## rhombohedral PbSnSSe [R3m], biaxially strained by +1% in the (0001) plane
PET-MAD-S 1.6 (machine-learned potential) results
energy difference ΔE with respect to the unstrained lattice: 1.075 meV/atom
mean in-plane stress (negative in compression): 0.643 GPa

## hexagonal Na3Sb, +1.6% biaxial strain parallel to (0001), zero out-of-plane strain
DFT (PBE) results
energy difference ΔE with respect to the unstrained lattice: 2.882 meV/atom
mean in-plane stress (negative in compression): 0.873 GPa

## tetragonal perovskite PbTiO3, +2.4% axial strain along [100] at fixed cross-section
DFT (PBE) results
energy difference ΔE with respect to the unstrained lattice: 3.769 meV/atom
longitudinal stress in uniaxial tension (+) or compression (−): 3.861 GPa

## rock-salt AlAs [Fm-3m], -1.5% biaxial strain in the (001) plane
PET-OMAD-S (machine-learned potential) results
energy difference ΔE with respect to the unstrained lattice: 5.636 meV/atom
mean in-plane stress (negative in compression): -3.468 GPa

## monoclinic ordered Ga0.25In0.75N [Pm], biaxially strained by +1% in the (001) plane
GFN1-xTB (tight binding) results
energy difference ΔE with respect to the unstrained lattice: 1.407 meV/atom
mean in-plane stress (negative in compression): 1.379 GPa

## alpha-LiH2N, biaxially strained by -1.5% in the (110) plane
PET-MAD-S 1.6 (machine-learned potential) results
energy difference ΔE with respect to the unstrained lattice: 0.761 meV/atom
mean in-plane stress (negative in compression): -1.051 GPa

## trigonal Ga3As2Sb [P3m1], biaxially strained by -1% in the (0001) plane
DFT (PBE) results
energy difference ΔE with respect to the unstrained lattice: 2.210 meV/atom
mean in-plane stress (negative in compression): -1.291 GPa

## TaNbC2 [P-6], +1.5% biaxial strain in the (0001) plane
SevenNet-0 (machine-learned potential) results
energy difference ΔE with respect to the unstrained lattice: 7.245 meV/atom
mean in-plane stress (negative in compression): 6.264 GPa

## monoclinic ordered Hf0.25Ti0.75N [C2/m], -3% biaxial strain parallel to (100), zero out-of-plane strain
GFN1-xTB (tight binding) results
energy difference ΔE with respect to the unstrained lattice: 29.08 meV/atom
mean in-plane stress (negative in compression): -18.63 GPa

## orthorhombic cadmium mercury zinc sulfide (CdHg2ZnS4) [Amm2], +4.5% biaxial strain parallel to (100), zero out-of-plane strain
Stillinger-Weber (force field) results
energy difference ΔE with respect to the unstrained lattice: 45.23 meV/atom
mean in-plane stress (negative in compression): 6.360 GPa

## orthorhombic Al5NP4 [Imm2], -1.6% uniaxial strain parallel to [010]
PET-OMAD-S (machine-learned potential) results
energy difference ΔE with respect to the unstrained lattice: 2.055 meV/atom
longitudinal stress in uniaxial tension (+) or compression (−): -2.313 GPa

## rhombohedral ordered Ge0.6Si0.4 [R-3m], biaxially strained by -2.4% in the (0001) plane
PET-OMAD-S (machine-learned potential) results
energy difference ΔE with respect to the unstrained lattice: 13.37 meV/atom
mean in-plane stress (negative in compression): -4.282 GPa

## orthorhombic lithium vanadium oxide (Li3VO4) [Pnma], +3% uniaxial strain parallel to [001]
DFT (PBEsol) results
energy difference ΔE with respect to the unstrained lattice: 1.560 meV/atom
longitudinal stress in uniaxial tension (+) or compression (−): 1.886 GPa

## orthorhombic ScNbMo2Fe2 intermetallic [Imm2], +0.5% uniaxial strain parallel to [010]
SevenNet-l3i5 (machine-learned potential) results
energy difference ΔE with respect to the unstrained lattice: 0.125 meV/atom
longitudinal stress in uniaxial tension (+) or compression (−): 0.543 GPa

## WMoN2 [Pmm2], -1.5% uniaxial strain along [001], other dimensions held
MACE-MPA-0 (machine-learned potential) results
energy difference ΔE with respect to the unstrained lattice: 4.896 meV/atom
longitudinal stress in uniaxial tension (+) or compression (−): -10.92 GPa

## monoclinic calcium zirconium cobalt silicide (CaZrCo4Si4) [C2/m], -1.5% uniaxial strain parallel to [010]
DFT (PBEsol) results
energy difference ΔE with respect to the unstrained lattice: 2.140 meV/atom
longitudinal stress in uniaxial tension (+) or compression (−): -3.093 GPa

## rhombohedral Sb [R-3m], +2% biaxial strain in the (0001) plane, other dimensions held
MACE-MPA-0 (machine-learned potential) results
energy difference ΔE with respect to the unstrained lattice: 7.581 meV/atom
mean in-plane stress (negative in compression): 1.813 GPa

## orthorhombic NbV intermetallic [Cmmm], biaxially strained by -2.4% in the (010) plane
DFT (PBEsol) results
remark: doubtful: the smearing may have much effect on the result
energy difference ΔE with respect to the unstrained lattice: 11.72 meV/atom

## rhombohedral AgAlSSe [R3m], biaxially strained by -1.5% in the (0001) plane
r2SCAN+D3(BJ) results
energy difference ΔE with respect to the unstrained lattice: 2.384 meV/atom
mean in-plane stress (negative in compression): -1.091 GPa

## orthorhombic Pb3SSe2 [Immm], biaxially strained by +1.2% in the (001) plane
SevenNet-0 (machine-learned potential) results
energy difference ΔE with respect to the unstrained lattice: 1.862 meV/atom
mean in-plane stress (negative in compression): 0.842 GPa

## trigonal zirconium vanadium nitride (ZrVN2) [P-3m1], biaxially strained by -4.5% in the (0001) plane
SevenNet-l3i5 (machine-learned potential) results
energy difference ΔE with respect to the unstrained lattice: 65.32 meV/atom
mean in-plane stress (negative in compression): -22.61 GPa

## MgCdAl4O8 [F-43m], +3% biaxial strain in the (001) plane
SevenNet-0 (machine-learned potential) results
energy difference ΔE with respect to the unstrained lattice: 9.555 meV/atom
mean in-plane stress (negative in compression): 4.940 GPa

## zincblende GaN [F-43m], +0.5% uniaxial strain parallel to [111]
GFN1-xTB (tight binding) results
energy difference ΔE with respect to the unstrained lattice: 0.169 meV/atom
longitudinal stress in uniaxial tension (+) or compression (−): 0.858 GPa

## orthorhombic Ni6GeSi5 [Pmm2], biaxially strained by -3.6% in the (001) plane
GFN1-xTB (tight binding) results
remark: doubtful: it relaxed to a cell whose proportions differ from the given one's by over 8%
energy difference ΔE with respect to the unstrained lattice: 13.66 meV/atom
mean in-plane stress (negative in compression): -5.026 GPa

## HfSn3Se6S2, 2D slab, +0.75% equibiaxial in-plane strain
DFT (PBEsol) results
energy difference ΔE with respect to the unstrained lattice: 0.877 meV/atom
mean normal membrane stress (tension positive): 0.555 N/m

## awaruite (Ni3Fe), biaxially strained by +0.8% in the (110) plane
EAM (force field) results
energy difference ΔE with respect to the unstrained lattice: 2.502 meV/atom
mean in-plane stress (negative in compression): 4.695 GPa

## YAl5N6 [P3m1], +1.5% biaxial strain in the (11-20) plane
PET-OMat-S+D3(BJ) (machine-learned potential) results
energy difference ΔE with respect to the unstrained lattice: 5.471 meV/atom
mean in-plane stress (negative in compression): 5.113 GPa

## tetragonal niobium phosphide (NbP) [I41md], +0.8% uniaxial strain parallel to [110]
DFT (r2SCAN) results
energy difference ΔE with respect to the unstrained lattice: 1.166 meV/atom
longitudinal stress in uniaxial tension (+) or compression (−): 3.056 GPa

## B1 NdS, biaxially strained by +2% in the (001) plane
PET-OMat-S (machine-learned potential) results
energy difference ΔE with respect to the unstrained lattice: 12.17 meV/atom
mean in-plane stress (negative in compression): 3.875 GPa

## monoclinic GeBiSbTe4 [C2/m], -2.4% biaxial strain parallel to (001), zero out-of-plane strain
DFT (PBEsol) results
remark: doubtful
energy difference ΔE with respect to the unstrained lattice: 14.93 meV/atom

## monoclinic Mn5SbO12 [C2/m], biaxially strained by +3.6% in the (001) plane
MACE-MPA-0+D3(BJ) (machine-learned potential) results
energy difference ΔE with respect to the unstrained lattice: 30.43 meV/atom
mean in-plane stress (negative in compression): 10.18 GPa

## hexagonal Ti3Pt3GeSi2 [P-6], +2.25% shear deformation between [1-100] and [0001]
DFT (PBE) results
energy difference ΔE with respect to the unstrained lattice: 2.227 meV/atom
shear stress τ: 2.066 GPa